Relaxed structures from a DFT study of interstitial O near the interface of HfO2/SiO2 on Si(001)

They can include metastable forms and reference structures, such as a clean host or a free molecule. Learned potentials proposed many of the starting structures, and made any amorphous part.

A periodic cell (H8Hf66O261Si244, charge -1, net moment 1 μB), relaxed in HSE06:
579
Lattice="10.8885 10.8885 0 -10.8885 10.8885 0 1.0762 -0.3654 37.9438" pbc="T T T"
O -2.564 8.109 0.22
O -8.028 13.61 0.169
O 2.861 13.612 0.169
O -2.562 18.997 0.221
Si -1.419 9.26 0.263
Si -6.851 14.734 0.292
Si 4.038 14.736 0.291
Si -1.419 20.148 0.264
Si 1.601 1.723 0.426
Si 2.011 7.046 0.369
Si -6.778 9.385 0.427
Si 4.11 9.384 0.425
Si 1.603 12.612 0.428
Si 2.011 17.936 0.371
Si -3.682 6.968 0.499
Si -3.681 17.857 0.499
Si -1.705 3.568 0.62
Si -3.378 12.678 0.58
Si 7.512 12.679 0.579
Si -1.706 14.456 0.621
Si 0.25 8.142 1.543
Si 0.25 19.031 1.544
Si -8.054 10.937 1.623
Si 2.836 10.937 1.622
Si 3.03 5.457 1.716
Si -5.25 8.189 1.747
Si 5.639 8.19 1.746
Si -2.399 10.899 1.715
Si 8.489 10.899 1.714
Si -5.211 13.665 1.663
Si 5.678 13.666 1.661
Si 3.031 16.346 1.716
Si -2.574 5.381 1.801
Si -2.574 16.269 1.802
Si 0.106 2.758 1.858
Si 0.107 13.647 1.858
Si -1.096 6.79 2.99
Si -9.357 9.528 2.995
Si 1.532 9.529 2.993
Si -3.85 9.568 3.043
Si 7.038 9.568 3.042
Si -6.613 12.263 2.977
Si 4.277 12.264 2.975
Si -1.096 17.679 2.991
Si 1.564 4.155 3.065
Si -6.544 6.798 3.123
Si 4.345 6.798 3.121
Si 1.565 15.045 3.065
Si -1.102 1.287 3.189
Si -3.961 4.104 3.155
Si -1.101 12.176 3.19
Si -3.96 14.993 3.157
Si -2.538 2.704 4.429
Si 0.216 5.485 4.433
Si -7.974 8.187 4.379
Si -2.479 8.16 4.362
Si 2.915 8.188 4.377
Si -5.255 10.911 4.378
Si 5.635 10.913 4.376
Si -7.957 13.624 4.371
Si -2.536 13.593 4.43
Si 2.933 13.625 4.37
Si 0.217 16.375 4.434
Si -2.479 19.05 4.362
Si -5.244 5.464 4.529
Si -10.629 10.831 4.489
Si 0.262 10.832 4.487
Si -5.243 16.354 4.529
Si 4.289 9.542 5.748
Si -1.155 4.087 5.761
Si 4.253 4.079 5.792
Si -3.829 6.831 5.792
Si 1.57 6.843 5.767
Si -6.601 9.54 5.751
Si -1.149 9.493 5.782
Si -3.904 12.249 5.77
Si 6.983 12.249 5.771
Si -9.281 12.256 5.777
Si 1.61 12.258 5.775
Si -1.152 14.977 5.762
Si 4.254 14.967 5.794
Si -3.828 17.722 5.792
Si 1.57 17.731 5.772
Si -1.15 20.382 5.786
Si 0.213 2.724 7.117
Si 2.911 5.471 7.12
Si -5.225 8.186 7.123
Si 5.664 8.191 7.122
Si -7.935 10.903 7.147
Si -2.522 10.882 7.098
Si 2.956 10.905 7.146
Si 8.365 10.883 7.1
Si -5.249 13.616 7.125
Si 0.217 13.614 7.117
Si 5.638 13.614 7.128
Si -2.493 16.335 7.15
Si 2.912 16.358 7.124
Si -2.496 5.444 7.15
Si 0.21 8.156 7.15
Si 0.208 19.044 7.154
Si -1.172 1.359 8.46
Si -3.889 4.078 8.484
Si 1.558 4.115 8.469
Si -6.592 6.807 8.476
Si -1.144 6.804 8.516
Si 4.296 6.81 8.47
Si -9.316 9.527 8.485
Si -3.859 9.543 8.482
Si 1.575 9.528 8.478
Si 7.028 9.546 8.486
Si -1.169 12.247 8.455
Si -6.574 12.267 8.505
Si 4.315 12.266 8.511
Si -3.886 14.97 8.48
Si 1.562 15.001 8.476
Si -1.144 17.693 8.523
Si 2.951 2.787 9.811
Si -5.241 5.441 9.846
Si 5.649 5.449 9.837
Si -7.935 8.179 9.842
Si 2.954 8.181 9.837
Si -5.192 10.911 9.844
Si 0.173 10.866 9.806
Si 11.057 10.866 9.812
Si -2.536 13.593 9.831
Si 8.348 13.592 9.84
Si 2.953 13.671 9.824
Si 0.208 5.44 9.865
Si -2.52 8.172 9.856
Si 8.366 8.177 9.861
Si 5.695 10.91 9.855
Si 0.211 16.327 9.869
Si 1.561 1.383 11.046
Si 1.56 12.264 11.054
Si -1.205 4.085 11.176
Si 4.312 4.11 11.239
Si -3.898 6.812 11.197
Si 1.583 6.822 11.19
Si 6.986 6.818 11.198
Si -6.529 9.536 11.174
Si -1.179 9.534 11.234
Si 4.357 9.529 11.18
Si 9.706 9.535 11.248
Si -1.202 14.968 11.176
Si 1.586 17.706 11.199
Si -3.859 12.245 11.257
Si 7.026 12.244 11.273
Si 4.315 14.992 11.259
Si 0.175 2.657 12.407
Si -7.916 10.983 12.369
Si 2.967 10.968 12.379
Si 0.173 13.538 12.415
Si -2.553 16.35 12.544
Si -2.555 5.458 12.557
Si 2.963 5.522 12.574
Si -5.201 8.181 12.604
Si 0.217 8.17 12.552
Si 5.681 8.178 12.617
Si -5.213 13.624 12.614
Si 5.675 13.615 12.644
Si 2.961 16.404 12.592
Si 0.223 19.058 12.559
Si -2.552 10.846 12.66
Si 8.329 10.844 12.681
Si 1.532 4.052 13.674
Si -9.215 9.613 13.707
Si 1.663 9.603 13.716
Si 1.531 14.924 13.692
Si -1.16 6.815 13.905
Si -6.605 12.22 13.89
Si -1.113 12.207 13.899
Si 4.276 12.193 13.907
Si 9.785 12.215 13.895
Si -1.156 17.691 13.901
Si -6.633 6.931 14.019
Si 4.24 6.923 14.026
Si -3.892 15.015 13.983
Si 7.007 15.009 14.013
Si -3.87 9.479 14.112
Si 7.006 9.47 14.137
Si 2.634 2.543 15.037
Si 0.046 5.182 15.039
Si 0.028 16.043 15.045
Si 0.573 0.205 15.118
Si 0.549 11.068 15.132
Si 2.62 13.395 15.051
Si -2.204 13.841 15.149
Si -2.162 2.963 15.168
Si -7.573 8.817 15.164
Si 3.267 8.777 15.198
Si -5.761 10.428 15.176
Si 5.095 10.394 15.211
Si -5.045 5.773 15.294
Si 5.832 5.756 15.289
Si -2.649 7.845 15.441
Si 8.24 7.818 15.439
O 1.572 1.417 15.547
O -1.045 4.083 15.628
O 1.553 12.274 15.569
O -1.076 14.946 15.615
O -3.832 6.769 15.733
O 7.047 6.751 15.713
H 0.833 5.802 16.125
H 0.813 16.661 16.132
O 3.045 3.351 16.382
O 3.055 14.185 16.396
O 0.301 10.243 16.526
O -2.817 13.075 16.453
O 8.192 13.08 16.503
O 0.34 21.175 16.52
O -8.305 8.763 16.65
H -5.492 10.844 16.581
H 5.372 10.826 16.61
O 5.11 5.402 16.701
O 2.479 8.661 16.661
O 5.098 16.315 16.697
O -1.986 8.1 16.924
O -1.979 18.916 16.923
Si 1.272 9.37 17.511
Si 1.318 20.276 17.474
O 6.491 14.476 17.823
Si 2.592 3.394 17.936
Si 2.587 14.254 17.946
O -4.42 14.473 17.92
O -0.842 5.937 17.965
Si -3.07 13.587 17.973
Si 7.869 13.642 17.989
O -0.823 16.73 17.954
O 0.403 19.067 17.986
O 1.077 4.003 18.071
Si 5.309 4.684 18.13
O 1.07 14.843 18.059
Si 5.312 15.545 18.096
Si -1.026 18.329 18.116
Si -1.112 7.52 18.177
O 0.322 8.262 18.197
O -1.672 14.294 18.39
O -1.654 3.512 18.458
O -8.212 12.785 18.515
O 3.824 4.219 18.62
Si -0.378 4.525 18.634
O 2.651 12.78 18.573
O 3.836 15.079 18.602
Si -0.404 15.306 18.632
O -8.983 10.27 18.698
O 1.942 10.273 18.665
O -3.492 12.373 18.928
O 7.451 12.479 18.993
O -4.948 5.574 19.27
O 5.91 5.654 19.274
Si 2.022 11.649 19.523
Si -8.817 11.671 19.504
O -1.899 7.756 19.6
O -1.668 18.599 19.599
O 0.601 1.348 19.903
O 6.702 10.136 19.912
O 0.517 12.142 19.895
O -4.282 10.082 19.976
O -0.181 4.771 20.203
Si -3.416 11.446 20.241
Si 7.573 11.467 20.237
O -0.269 15.43 20.213
O -1.82 11.164 20.422
O 9.173 11.207 20.374
O 0.595 17.927 20.476
Si -4.518 5.218 20.793
O -7.935 11.505 20.84
Si -4.467 16.245 20.788
O 2.884 11.464 20.859
Si -0.487 1.086 21.041
O -3.066 15.51 21.012
Si -0.839 18.486 21.019
O -3.08 4.559 21.076
Si -0.556 11.918 21.059
Si -1.721 8.013 21.2
Hf -4.938 8.819 21.318
Hf 5.943 8.99 21.311
O 6.463 6.886 21.405
O 5.254 15.104 21.43
O -4.532 6.69 21.486
O -5.561 15.248 21.487
O -0.543 8.954 21.563
O -3.876 12.11 21.629
O 3.216 5.83 21.686
O 7.1 12.063 21.652
O 3.187 16.68 21.684
Hf -1.186 4.51 21.821
O -6.795 8.251 21.848
O -0.858 2.46 21.889
O -0.913 13.285 21.921
Hf -1.241 15.336 21.879
O -0.781 19.811 21.892
O 4.166 8.282 22.029
O -3.06 8.588 22.027
O -1.604 6.603 22.053
O 1.541 7.762 22.143
O -1.582 17.457 22.111
O 2.915 3.2 22.151
Si 3.905 4.458 22.196
O 2.885 14.036 22.169
Si 3.865 15.298 22.196
O 1.509 18.681 22.243
O 0.134 0.31 22.319
O 0.066 11.155 22.344
Si 2.988 7.243 22.423
Si 2.973 18.111 22.382
O 7.333 9.032 22.592
O -5.535 10.289 22.588
O 5.054 10.538 22.586
Hf 3.206 11.907 22.758
Hf -7.738 11.958 22.757
O 0.387 4.829 23.148
Hf 0.643 9.257 23.137
O 0.443 15.73 23.114
Hf 0.611 20.216 23.235
Hf -3.332 6.665 23.322
Hf 7.509 7.107 23.285
O -8.328 10.016 23.304
O 2.495 10.002 23.34
Hf -4.32 11.741 23.542
Hf 6.553 11.702 23.526
O -5.996 12.853 23.598
O 4.928 12.914 23.64
O 1.586 1.876 23.672
O 1.579 12.704 23.679
O 3.867 4.659 23.849
O -4.43 5.043 23.833
O 3.821 15.536 23.846
Hf -0.464 1.608 23.932
O -2.045 4.882 23.932
Hf -0.46 12.444 23.947
O -4.235 16.153 23.859
O -5.045 7.633 24.02
O -2.518 12.816 24.012
O 8.405 12.904 23.999
O -1.864 15.493 24.017
O 3.315 18.141 24.048
O 3.272 7.234 24.089
Hf -6.49 9.233 24.149
Hf 1.837 14.703 24.148
Hf 1.867 3.871 24.169
O 5.776 7.677 24.238
Hf 4.37 9.25 24.152
Hf -0.479 6.037 24.743
O 0.536 7.831 24.671
Hf -0.49 16.884 24.725
O 0.536 18.738 24.708
O -2.188 7.45 24.788
O -0.27 10.626 24.751
O 10.637 10.68 24.751
O -2.155 18.306 24.831
O -4.681 10.15 24.895
O 6.152 10.179 24.904
Hf 5.081 5.937 25.017
Hf -3.363 14.534 24.986
Hf 7.479 14.502 25.001
Hf 5.019 16.834 24.989
O -7.171 11.237 25.095
O 3.685 11.254 25.097
O 0.12 3.09 25.252
O 0.148 13.942 25.265
O 1.358 5.488 25.474
O 6.598 12.561 25.548
O 1.351 16.378 25.463
O -4.327 12.554 25.56
Hf -6.339 13.099 25.73
Hf 4.539 13.097 25.713
O 2.714 3.029 25.88
O 2.72 13.909 25.898
O -5.286 14.917 25.867
O 5.581 14.921 25.939
Hf 2.139 7.333 26.011
O -7.212 8.788 26.043
Hf 2.114 18.211 26.013
O 3.661 8.808 26.054
O -4.22 6.304 26.339
O 6.685 6.3 26.432
O 3.75 6.049 26.525
O -2.291 9.771 26.532
O 8.605 9.778 26.517
O 3.734 16.93 26.512
O -1.124 6.01 26.616
O -1.104 16.891 26.634
Hf 6.815 10.666 26.749
Hf -2.607 7.595 26.789
Hf 8.3 7.578 26.825
Hf -0.374 10.445 26.793
Hf 10.512 10.458 26.811
Hf -4.069 10.665 26.751
O 1.455 0.801 26.876
O -2.913 3.769 26.903
O 1.253 9.133 26.893
Hf -7.877 10.488 26.929
Hf 3.009 10.499 26.932
O 1.44 11.676 26.887
O -2.918 14.642 26.913
O 1.259 20.036 26.895
O -0.969 12.361 27.047
O -0.958 1.487 27.054
Hf 0.938 13.616 27.147
Hf 0.934 2.739 27.152
O -6.203 11.791 27.375
O 4.705 11.787 27.367
O -4.401 8.843 27.576
O 6.504 8.852 27.591
Hf -4.396 4.927 27.885
Hf -4.364 15.815 27.925
O -0.933 7.936 28.041
O 1.928 6.91 28.083
O 1.914 17.795 28.076
O -0.924 18.832 28.06
O -0.508 3.933 28.21
O -3.629 12.025 28.203
O 7.263 12.03 28.198
O -0.503 14.802 28.217
O 2.245 3.793 28.322
O 2.234 14.684 28.331
Hf -2.022 13.396 28.378
Hf 8.86 13.409 28.38
O -5.971 14.555 28.43
Hf 3.371 5.49 28.487
O 4.9 14.573 28.47
Hf 3.363 16.371 28.491
O -2.883 6.179 28.552
O -2.846 17.047 28.602
Hf -0.949 5.875 28.753
Hf -0.914 16.747 28.759
O -5.688 6.409 28.853
O 5.206 6.401 28.887
O -8.122 9.725 28.892
O 2.761 9.726 28.892
O -0.286 10.337 28.884
O 10.607 10.348 28.882
Hf 0.819 8.523 28.981
Hf 0.823 19.414 28.987
Hf -5.295 12.769 29.206
Hf 5.586 12.768 29.202
O 0.913 1.885 29.378
Hf -5.128 8.342 29.397
Hf 5.757 8.347 29.402
O 0.916 12.765 29.39
O -3.597 14.351 29.428
O 7.286 14.366 29.413
O -5.491 10.495 29.675
O 5.392 10.5 29.681
O -7.164 12.409 29.916
O 3.719 12.406 29.91
O 0.163 6.947 30.126
O 0.186 17.833 30.135
Hf 2.353 2.984 30.207
Hf 2.352 13.87 30.209
O -1.632 12.763 30.278
O 9.255 12.774 30.275
O 2.892 5.107 30.383
O -3.52 8.223 30.389
O 7.368 8.231 30.389
O 2.887 16.009 30.383
Hf -7.285 10.379 30.537
Hf 3.593 10.378 30.539
Hf -0.008 11.383 30.588
Hf 10.883 11.393 30.592
O -1.356 4.65 30.779
O -1.342 15.529 30.785
O -6.478 8.492 30.912
O 4.406 8.495 30.916
O 0.901 9.366 30.893
O 0.891 20.261 30.895
O -5.038 13.387 31.258
O 5.851 13.383 31.254
Hf -2.961 14.13 31.404
Hf 7.917 14.134 31.396
O 1.939 0.854 31.622
O 1.942 11.736 31.625
O 1.061 3.695 31.674
O 1.072 14.582 31.687
Si -0.308 4.499 31.985
Si -3.178 8.418 31.951
Si 7.713 8.42 31.95
Si -0.3 15.384 31.995
O 3.506 3.394 32.077
O -3.817 4.927 32.103
Hf 0.269 7.868 32.138
O 3.516 14.288 32.069
O -3.81 15.814 32.105
Hf 0.271 18.756 32.14
O -1.72 7.857 32.21
O -1.717 18.747 32.206
O 2.398 7.219 32.268
O -3.424 9.961 32.338
O 7.468 9.963 32.339
O -1.009 10.993 32.295
O 9.879 11.005 32.293
O 2.4 18.111 32.272
Hf 2.513 5.194 32.457
Si -6.064 13.49 32.522
Si 4.827 13.49 32.52
Hf 2.52 16.085 32.461
O 0.352 5.818 32.626
O 0.355 16.706 32.634
O -7.678 9.848 32.716
O 3.214 9.846 32.726
O -3.071 12.605 32.654
O 7.815 12.611 32.651
O -4.378 7.598 32.774
O 6.515 7.597 32.773
Si -2.476 11.144 32.939
Si 8.411 11.151 32.938
O -6.645 12.015 32.9
O 4.244 12.018 32.903
O 4.739 5.96 32.96
Hf -6.828 7.963 32.964
Hf 4.059 7.96 32.964
Si -8.152 11.368 33.006
Si 2.739 11.366 33.011
O 4.736 16.85 32.961
O -1.099 3.594 33.108
Si -4.506 5.948 33.107
Si 6.386 5.948 33.106
O -1.095 14.478 33.114
O 0.298 8.71 33.941
O -5.463 14.195 33.864
O 5.427 14.197 33.863
O 0.297 19.602 33.942
O 1.918 0.784 34.328
O 1.919 11.672 34.332
O 2.442 5.214 34.424
O 2.446 16.104 34.427
O -3.698 5.846 34.523
O -3.697 16.734 34.524
O -2.624 10.959 34.564
O 8.265 10.965 34.562
Si -0.896 3.438 34.76
O 3.421 7.629 34.828
Si -0.895 14.324 34.766
O 3.424 18.521 34.829
O 0.625 2.883 35.118
O 0.627 13.771 35.124
O -1.258 4.906 35.319
O -1.625 7.457 35.266
O -2.084 13.39 35.292
O 8.803 13.395 35.289
O -1.259 15.792 35.323
O -1.622 18.344 35.266
O 3.487 2.524 35.36
Si 2.45 6.464 35.44
Si -0.13 8.132 35.37
O 3.488 13.414 35.36
Si -5.778 13.675 35.387
Si 5.111 13.677 35.386
Si 2.453 17.356 35.441
Si -0.13 19.022 35.37
Si 1.957 1.947 35.464
Si -2.405 6.058 35.489
O -4.684 12.46 35.535
O 6.205 12.462 35.535
Si 1.959 12.835 35.467
Si -2.404 16.946 35.49
Si -3.073 12.131 35.575
Si 7.816 12.135 35.574
O 0.945 6.988 35.744
O 0.948 17.879 35.744
O -0.085 9.212 36.616
O -5.454 14.676 36.636
O 5.434 14.679 36.635
O -0.085 20.101 36.617
O 1.873 1.246 36.924
O 2.874 5.898 36.908
O 1.875 12.134 36.926
O 2.876 16.789 36.909
O -3.032 6.001 36.987
O -3.032 16.89 36.988
O -2.745 11.673 37.08
O 8.146 11.675 37.078
H -0.147 3.63 37.237
H -5.056 9.593 37.16
H 5.832 9.591 37.158
H -0.148 14.52 37.239
O -6.788 7.891 37.903
O 4.101 7.889 37.903
